First-principles data

LaSc₃N₂O₃ (Cm, no. 8)
functional: DFT-HSE06
energy of mixing ΔE_mix (reference states: La₄N₂O₃ and Sc₄N₂O₃, both in space group C2/m): 82.70 meV/atom